First-principles data

1. La2Pd2Te (P4/mbm), (100) surface, 7.8 Å film: mBEEF work function φ 2.67 eV
2. Hf2NbTe6, 2D sheet: r²SCAN work function φ 4.73 eV
3. Hf5Co4Zn (P4/mmm), (110) surface, 8.9 Å film: GGA-PBEsol work function φ 4.05 eV
4. BaPd2Au(10-10) slab (R-3m), slab thickness = 6.7 Å: HSE06 work function φ 3.11 eV
5. VMo4(0001) slab (R-3m), slab thickness = 13.4 Å: mBEEF work function φ 3.91 eV
6. AuBiTe, (001) film, about 10 Å thick (on the ordered crystal's own axes), with Sb for the outermost Bi: LDA work function φ 4.59 eV
7. Ti2SnN (R3m), (11-20) surface, 9.2 Å film: HSE06 work function φ 3.58 eV
8. RhGe4(10-10) slab (P3121), slab thickness = 8.9 Å: HISS work function φ 4.60 eV
9. PdBr3 (C2/m), 2D sheet, layer count 2: TASK work function φ 5.93 eV
10. Ag3CuAl3(110) slab (I4mm), slab thickness = 10.5 Å: SG4 (remark: doubtful: the k-mesh, or the interpolation on it, may be too coarse) work function φ 4.37 eV
11. YSc2N(11-20) slab (R-3m), slab thickness = 9.7 Å: r2SCAN+D3(BJ)+SOC work function φ 3.13 eV
12. Fe4CoSi(110) slab (P4/mmm), slab thickness = 7.9 Å: N12 work function φ 4.62 eV
13. V4Rh5(110) slab (I4/mmm), slab thickness = 11.3 Å: r2SCAN+D3(BJ) work function φ 4.64 eV
14. TaNbWMo(110) slab (F-43m), slab thickness = 6.8 Å: r²SCAN work function φ 4.74 eV
15. Cr3Co(001) slab (Cmcm), slab thickness = 6.0 Å: GGA-PBEsol (remark: doubtful) work function φ 4.97 eV
16. Zr2AlSi2(100) slab (Immm), slab thickness = 3.9 Å: r²SCAN work function φ 4.45 eV